Simulation summary

r2SCAN on HSE06 geometries gives potassium replacing gallium in hexagonal gallium nitride (charge 0, spin 1, about Cs symmetry, nucleus: N with 4 Ga at 1.93 to 1.96 Å, 2.83 Å from the atom with the most spin, mean of 2 alike) a CQ(¹⁴N) of -0.17 MHz and an atomic spin population (Voronoi partitioning) of 0.051 electrons. r2SCAN on HSE06 geometries predicts that the vacancy–silicon complex (v_B–Si_B) in cubic boron nitride (charge -1, spin 1/2, about Cs symmetry, nucleus: N with 4 B at 1.56 to 1.58 Å, 2.43 Å from the atom with the most spin, mean of 2 alike) has a CQ(¹⁴N) of 0.13 MHz and an atomic spin population (Voronoi partitioning) of 0.044 electrons. PBEsol on HSE06 geometries gives the zirconium–boron complex (Zr_Al–B_Al) in wurtzite aluminum nitride (space group P6_3mc) (charge -1, spin 1, about Cs symmetry, nucleus: N with 1 B at 1.45 Å, 2 Al at 1.91 Å and 1 Zr at 2.13 Å, 2.13 Å from the atom with the most spin) (remark: sensitive to the k-mesh; the sign means little, as η is near 1) a CQ(¹⁴N) of -0.58 MHz.